r²SCAN predicts that Y2Rh2ZnAl in Ibam has a C44 of 38.0 GPa, a C55 of 21.9 GPa and a C66 of 36.8 GPa.